Calculated properties

At the HSE06 level, fluorine at an interstitial site adjacent to arsenic on a lattice site in elemental silicon (Si) (spin state with total moment 0 μB for defect charge +2 and 1 μB for defect charge +1) (remark: one charge is never the lowest (negative U); the pair isn't bound at some charges; such values missed their lab check) shows a relaxation energy (charge +2, from the geometry of charge +1) of 0.25 eV, a Huang Rhys factor (charge +2, from the geometry of charge +1) of 8.8, an effective phonon energy (charge +2, along the +2/+1 configuration coordinate) of 28 meV, a relaxation energy (charge +1, from the geometry of charge +2) of 0.11 eV, a Huang Rhys factor (charge +1, from the geometry of charge +2) of 6.5 and an effective phonon energy (charge +1, along the +2/+1 configuration coordinate) of 18 meV.
According to HSE06, Ni on Zr's site in monoclinic ZrO2 (space group P21/c) (net spin 2 μB at charge +2 and 1 μB at charge +1, in a metastable form at charge +1) (remark: the same atoms are lower as another defect; such values missed their lab check) has a relaxation energy (charge +2, from the geometry of charge +1) of 0.87 eV, a Huang Rhys factor (charge +2, from the geometry of charge +1) of 22, an effective phonon energy (charge +2, along the +2/+1 configuration coordinate) of 31 meV, a relaxation energy (charge +1, from the geometry of charge +2) of 0.96 eV, a Huang Rhys factor (charge +1, from the geometry of charge +2) of 23 and an effective phonon energy (charge +1, along the +2/+1 configuration coordinate) of 35 meV.
At the HISS level, a substitutional chlorine impurity at the carbon site adjacent to a substitutional arsenic impurity at the silicon site in 4H-carborundum (space group P6₃mc, #186) (C_h plus Si_h, net spin 0 μB at charge +2, 1 μB at charge +1, metastable at charge +2) (remark: depends on the cell's size; such values missed their lab check) shows a relaxation energy (charge +2, from the geometry of charge +1) of 0.77 eV, a Huang Rhys factor (charge +2, from the geometry of charge +1) of 14, an effective phonon energy (charge +2, along the +2/+1 configuration coordinate) of 54 meV, a relaxation energy (charge +1, from the geometry of charge +2) of 0.42 eV, a Huang Rhys factor (charge +1, from the geometry of charge +2) of 7.6 and an effective phonon energy (charge +1, along the +2/+1 configuration coordinate) of 49 meV.
According to HSE06, a substitutional hafnium impurity at the aluminum site in aluminium nitride (AlN) (spin state with total moment 1 μB for defect charge 0 and 2 μB for defect charge -1) (remark: the spin is unsure; such values missed their lab check) has a relaxation energy (charge 0, from the geometry of charge -1) of 0.93 eV, a Huang Rhys factor (charge 0, from the geometry of charge -1) of 23, an effective phonon energy (charge 0, along the 0/-1 configuration coordinate) of 35 meV, a relaxation energy (charge -1, from the geometry of charge 0) of 0.79 eV, a Huang Rhys factor (charge -1, from the geometry of charge 0) of 19 and an effective phonon energy (charge -1, along the 0/-1 configuration coordinate) of 35 meV.
According to DD-r²SCAN, a substitutional carbon impurity at the silicon site adjacent to a substitutional carbon impurity at the silicon site in β-trisilicon tetranitride (space group P6₃/m, #176) (μ_tot(q = -2) = 0 μB, μ_tot(q = -3) = 1 μB, q = -2 in a metastable atomic configuration) (remark: it has rearranged away from the named sites; one charge is never the lowest (negative U); such values missed their lab check) has a relaxation energy (charge -2, from the geometry of charge -3) of 1.46 eV and a relaxation energy (charge -3, from the geometry of charge -2) of 2.42 eV.
At the r2SCAN level, a substitutional zinc impurity at the indium site in bixbyite diindium trioxide (space group Ia-3, #206) (on In bonded to 6 O at 2.19 Å on average, magnetization 1 μB per cell at charge 0 and 0 μB per cell at charge -1, not the lowest-energy form at charge 0) (remark: the same atoms are lower as another defect; from an extrapolated curve; such values missed their lab check) shows a relaxation energy (charge 0, from the geometry of charge -1) of 0.42 eV and a Huang Rhys factor (charge 0, from the geometry of charge -1) of 9.3.
At the r2SCAN level, a substitutional fluorine impurity at the oxygen site in corundum (aluminum(III) oxide) (spin state with total moment 0 μB for defect charge +1 and 1 μB for defect charge 0) (remark: one charge is never the lowest (negative U); one charge would lose its carrier to a band; such values missed their lab check) shows a relaxation energy (charge +1, from the geometry of charge 0) of 2.56 eV, a Huang Rhys factor (charge +1, from the geometry of charge 0) of 43, an effective phonon energy (charge +1, along the +1/0 configuration coordinate) of 55 meV, an effective phonon energy (charge 0, along the +1/0 configuration coordinate) of 46 meV and an emission width at 0 K (hole capture at charge 0) of 0.93 eV.
At the DD-r²SCAN level, a silicon vacancy adjacent to a substitutional phosphorus impurity at the silicon site in α-quartz silicon(IV) oxide (spin state with total moment 2 μB for defect charge +1 and 1 μB for defect charge 0) (remark: such values missed their lab check) shows a relaxation energy (charge +1, from the geometry of charge 0) of 2.58 eV and a relaxation energy (charge 0, from the geometry of charge +1) of 4.80 eV.
At the HISS level, As on N's site next to F on N's site in wurtzite GaN (space group P63mc) (net spin 0 μB at charge +2 and 1 μB at charge +1, in a metastable form at charge +2) (remark: one charge is never the lowest (negative U); such values missed their lab check) shows a relaxation energy (charge +2, from the geometry of charge +1) of 1.56 eV.
At the HISS level, hydrogen at an interstitial site adjacent to a substitutional carbon impurity at the oxygen site in β-gallium sesquioxide (space group C2/m, #12) (O site type: 3 × Ga at mean 1.91 Å, spin polarization 1 μB at q = 0 and 0 μB at q = -1) (remark: one charge is never the lowest (negative U); such values missed their lab check) shows a relaxation energy (charge 0, from the geometry of charge -1) of 1.23 eV, a Huang Rhys factor (charge 0, from the geometry of charge -1) of 29, an effective phonon energy (charge 0, along the 0/-1 configuration coordinate) of 37 meV, a relaxation energy (charge -1, from the geometry of charge 0) of 1.29 eV, a Huang Rhys factor (charge -1, from the geometry of charge 0) of 29 and an effective phonon energy (charge -1, along the 0/-1 configuration coordinate) of 39 meV.
At the DD-r²SCAN level, Sc on Hf's site in HfO2 (space group Pca21) (net spin 2 μB at charge +1 and 1 μB at charge 0) (remark: the same atoms are lower as another defect; from an extrapolated curve; such values missed their lab check) shows a relaxation energy (charge +1, from the geometry of charge 0) of 1.19 eV and a Huang Rhys factor (charge +1, from the geometry of charge 0) of 38.